compound	space group	case	method	remark	result
Al6Re	Cmcm	interstitial C	PBEsol + defect scattering theory	not checked against measurements; only the initial slope, as a whole at.% may add far less; a host atom left its site as it relaxed	residual resistivity in the dilute limit (averaged over directions) 101 μΩ cm per at.%
AlSb	F-43m	intrinsic stacking fault on (111)	r2SCAN with an RPA correction	-	fault energy 28.7 mJ/m²
bare Ru(0001)	-	reaction [C2H3O2]* + HfI4 → I* + [C2H3O2]HfI3* at a full inhibitor layer of acetic acid (bound by AcOH → C2H3O2* + ½ H2; 7.6 per nm²), less one molecule per cell,, 1.57 nm² cell	r2SCAN+rVV10	not checked against measurements; a higher saddle may lie on the way; the top may be a constrained point on the way into the layer	transition-state energy (relative to the separated reactants) 0.16 eV
MoBr₃* on Mo(111)	-	-	rev-vdW-DF2	this method missed its lab check on binding energies; some starts fell apart, so it may be short-lived	harmonic free energy of adsorption at 10 Pa (200 °C) -6.08 eV; harmonic free energy of adsorption at 10 Pa (300 °C) -5.79 eV; harmonic free energy of adsorption at 10 Pa (400 °C) -5.51 eV
gas-phase reaction AsH2(OiPr) → AsH3 + Me2CO	-	-	PBE0-D3(BJ)	not checked against measurements	activation enthalpy at 298 K (one step) 255.4 kJ/mol; activation entropy at 298 K and 1 bar (one step) -5 J/(mol K)
second TS in the aqueous Ge-O bond-breaking reaction between H₃PO₄ and the Ge(OH)₃-OGe(OH)₃ cluster model of GeO₂	-	3 further explicit waters, etchant at 1 mol/L, associative path; at this point: Ge-O breaks and H transfer	ωB97M-V/SMD//B3LYP-D4	-	Ge-O Wiberg bond order (bond to the leaving group) 0.39; intrinsic atomic orbital charge on the central Ge 1.74 e; intrinsic atomic orbital charge on the leaving O -0.86 e
gas-phase abstraction Ir(EtCp)(cod) + CH3 → Ir(cyclo[C(CHCH3)CHCHCHCH])(cod) + CH4	-	cod: 1,5-cyclooctadiene	ωB97M-V//ωB97X-D3(BJ)	this method missed its lab check on transition metals' reaction enthalpies	reaction enthalpy at 298 K -62.1 kJ/mol; Gibbs energy of reaction at 100 °C and 1 bar -63.0 kJ/mol; Gibbs energy of reaction at 200 °C and 1 bar -63.0 kJ/mol; Gibbs energy of reaction at 300 °C and 1 bar -62.8 kJ/mol; Gibbs energy of reaction at 400 °C and 1 bar -62.7 kJ/mol
B2H6 adsorbed on hydroxylated monoclinic HfO2(-111), with 2.3 terminal OH and 2.3 bridging OH per nm²	-	coverage 0.76 per nm², intact	r2SCAN+rVV10	at best metastable, as a reacted form is lower in r2SCAN+rVV10	shortest bond from adsorbate H to surface Hf 2.35 Å; largest change in B-H bond length on adsorption 0.020 Å
amorphous multicomponent oxide with In, Ga and Zn cations in a mole ratio of 1:1:2	-	O atom (bonded to 1 In and 2 Zn; 2.93 Å from the defect) at interstitial H (charge -1; as H on metal; nearest metals Zn at 1.7 Å, Zn at 1.7 Å, Zn at 2.7 Å, In at 2.9 Å and Zn at 3.0 Å)	HSE06 on r2SCAN geometries	such values missed their lab check; a learned potential made the glass; usually not the lowest form at this charge	quadrupole coupling C_Q of ¹⁷O 6.00 MHz
bare (100) face of TiN	-	dicarbonyl(methylcyclopentadienyl)(nitrosyl)molybdenum adsorbed on a full inhibitor layer of acetylacetone (enol) (bound by Hacac → C5H7O2* + ½ H2; 3.4 per nm²), less one molecule per cell,, lateral cell area: 1.78 nm²	transition-state theory on optB88-vdW//r2SCAN+rVV10	not checked against measurements; it binds more strongly between the inhibitors; with estimated vibrations	log10 of the rate constant of molecular desorption in s⁻¹ (150 °C) 10.8; log10 of the rate constant of molecular desorption in s⁻¹ (250 °C) 12.2; log10 of the rate constant of molecular desorption in s⁻¹ (350 °C) 13.1
YF3(010)	-	reaction YCl* + F* + HCl(g) → YCl2* + HF(g) at a top Y atom (originally bonded to 8 F), 1.66 nm² cell	rev-vdW-DF2//r2SCAN+rVV10	not checked against measurements	reaction energy of the ligand's uptake 0.16 eV
vacuum-separated Hf₀.₅Zr₀.₅O₂ (100) slab containing 6 cation layers and constructed from the monoclinic structure (space group P21/c)	-	Hf/Zr in alternate layers, double-sided adsorption, 3 H₂O per side, cell area 27 Å²	HSE06 on r2SCAN+rVV10 geometries	the same calculation in r2SCAN+rVV10 missed its lab check	surface energy (mean of both faces, relative to the crystal and free H2O at 0 K) -0.3 J/m2; energy change from the bare film (per H2O taken up, negative if favorable) -1.123 eV
aqueous oxidation of the Si-Sb bond of SiH2(OH)-SbH2 (a cluster model of antimony-doped silicon) by peracetic acid	-	with 3 extra water molecules treated explicitly, 1 mol L⁻¹ etchant, oxidation via a multistep mechanism	PBE0-D3(BJ)/SMD//B3LYP-D4	this method missed its lab check; the change with temperature is unreliable; B3LYP-D4 and ωB97M-V disagree, so the saddle may be misplaced	log10 of the Eyring rate per bond in s⁻¹ (80 °C, 1 mol/L of etchant) 0.9
B-doped wurtzite Al₀.₆₇Sc₀.₃₃N with B on 2.08% of cation sites	-	stress-free, one Al₃₁Sc₁₆BN₄₈ SQS, most favourable unconstrained ferroelectric reversal path identified in a cell of 48 f.u.	r2SCAN	not checked against measurements	switching barrier 53.4 meV per formula unit
AlN with 41.7% cation-site Sc doping in the layered-hexagonal (h-BN-type) phase, layers held planar	-	epitaxial constraint: wurtzite-phase (0001), biaxial strain 0%, single quasirandom configuration, Al₂₈Sc₂₀N₄₈	LDA	not checked against measurements	lattice constant a 3.302 Å; lattice constant c 4.394 Å
amorphous TiO₂ with 4.1 OH per 100 Å² of surface	-	H2O adsorbed on a full inhibitor layer of 3-hexyne (bound by hexyne + H* → C6H11*; 2.7 per nm²), lateral cell area: 1.46 nm²	ωB97M-V//r2SCAN+rVV10	r2SCAN+rVV10 missed its lab check on layers' densities and losses; one patch of a glass that a learned potential made	molecular adsorption energy (negative if bound) -0.84 eV
gas-phase dissociative electron attachment e⁻ + AlCl(OiPr) → Al(OiPr) + Cl⁻	-	-	PBE0-D3(BJ)//ωB97X-D3(BJ)	not checked against measurements	thermochemical threshold energy at 0 K -0.45 eV
zinc-blende gallium arsenide	F4̄3m	Cl_As, q = +2, no scattering by free electrons or holes	HSE06 (partly with r2SCAN force constants) + T-matrix and Boltzmann transport	the same calculation in r2SCAN missed its lab check on dopants that give free carriers; the defect's scattering is probably a little low; rough, as a distortion around the defect is nearly unstable	threshold defect concentration (lowering the lattice thermal conductivity at 300 K by 10%) 2.9e+18 cm⁻³; threshold defect concentration (lowering the lattice thermal conductivity at 300 K by 50%) 6.3e+19 cm⁻³
gaseous MoSF3	-	name: trifluorosulfidomolybdenum	binary-encounter-Bethe (BEB) theory on Hartree-Fock orbitals with an ωB97M-V threshold	not checked against measurements; Hartree-Fock's electronic state may differ from DFT's	peak total electron-impact ionization cross section 9.25 Å²; electron energy at the peak of the ionization cross section 98 eV
Mn at the Σ11 (113)[11̄0] symmetric tilt grain boundary in fcc Ir	-	areal solute density 1.17 atoms/nm²	RPBE	the same calculation in r2SCAN missed its lab check	segregation energy from its most stable site in bulk Ir (negative if bound) (most stable site) -0.07 eV
the gas-phase reaction Zn(NEtMe)2 → Zn(NHMe)(NEtMe) + C2H4	-	-	transition-state theory on PBE0-D3(BJ)	not checked against measurements	log10 of the high-pressure rate constant in s⁻¹ (200 °C) -15.2; log10 of the high-pressure rate constant in s⁻¹ (300 °C) -10.2; log10 of the high-pressure rate constant in s⁻¹ (400 °C) -6.6
amorphous SiO₂ with surface trimethylsilyloxy (2.1 nm⁻²) and OH (2.1 nm⁻²) species	-	band of the O-H stretch of hydrogen-bonded OH bonded to Si (one mode per cell), lateral cell size 1.5 nm²	PBEsol	not checked against measurements; one small patch, and a learned potential made the glass; rough, from few k-points	infrared intensity (per cell, summed over both in-plane directions) 2100 km/mol
zirconium diarsenide (ZrAs₂)	Pnma	crystal structure from r2SCAN, cell edges b, a, c in order of increasing length	r2SCAN + spin-orbit coupling	-	mean Fermi velocity 4.84 ×10⁵ m/s
the gas-phase reaction GeF3(OH) → GeF2(OH) + F	-	-	a collision-limit estimate on CCSD(T)//PBE0-D3(BJ)	not checked against measurements	log10 of an upper bound on the high-pressure rate constant in s⁻¹ (200 °C) -41.0; log10 of an upper bound on the high-pressure rate constant in s⁻¹ (300 °C) -30.7; log10 of an upper bound on the high-pressure rate constant in s⁻¹ (400 °C) -23.5